- splitting of molecularly adsorbed N₂ into 2 N adatoms on Al/Ir-terminated IrAl(110): harmonic transition-state theory on optB88-vdW//rev-vdW-DF2 (remark: the same calculation in rev-vdW-DF2 missed its lab check on barriers; a much lower path may exist) log10 of the forward rate coefficient in s⁻¹ at 200 °C -17.6, log10 of the forward rate coefficient in s⁻¹ at 300 °C -12.5, log10 of the forward rate coefficient in s⁻¹ at 400 °C -8.8, common logarithm of the rate constant of the back reaction in s⁻¹ per site, at 300 °C and unit coverages -6.9, log10 of the reactive sticking coefficient at 300 °C -23.6